Relaxed structures from a DFT study of the gas-phase protolysis RhCl(PF3)2 + (CH3)2NNH2 → Rh(CH3N(CH3)NH)(PF3)2 + HCl

They can include metastable forms and fragments. Learned potentials proposed many of the starting structures.

A free molecule (2 C, 6 F, 7 H, 2 N, 2 P and 1 Rh atoms, singlet), relaxed in ωB97X-D3(BJ):
20
pbc="F F F"
Rh 0.047 0.206 -0.733
C 0.57 -1.419 1.789
H -0.432 -1.61 2.197
H 1.32 -1.518 2.593
H 0.774 -2.15 0.995
N 0.608 -0.068 1.222
C 0.299 0.976 2.207
H 1.014 0.928 3.046
H -0.726 0.829 2.576
H 0.382 1.952 1.716
N 1.712 0.267 0.416
H 2.263 -0.579 0.277
F -2.908 1.214 -1.626
P -2.048 -0.002 -1.133
F -2.988 -0.444 0.051
F -2.559 -1.041 -2.191
F -0.018 1.792 -3.532
P 0.536 0.528 -2.79
F 2.035 0.676 -3.219
F 0.12 -0.537 -3.861

The reactants' complex (2 C, 1 Cl, 6 F, 8 H, 2 N, 2 P and 1 Rh atoms, singlet), relaxed in ωB97X-D3(BJ):
22
pbc="F F F"
Rh -1.091 0.76 0.419
Cl -0.329 1.766 2.377
F -3.638 2.27 1.586
P -3.045 0.868 1.276
F -3.259 0.2 2.662
F -4.282 0.255 0.543
F -0.792 0.16 -2.663
P -1.708 -0.105 -1.419
F -3.075 0.273 -2.07
F -1.831 -1.656 -1.569
C 2.954 -0.347 -0.797
H 3.074 0.318 -1.666
H 3.375 -1.328 -1.059
H 3.527 0.07 0.057
N 1.538 -0.507 -0.491
C 1.324 -1.404 0.641
H 1.788 -1.025 1.573
H 0.245 -1.524 0.813
H 1.757 -2.383 0.394
N 0.959 0.765 -0.187
H 1.065 1.348 -1.013
H 1.446 1.226 0.591
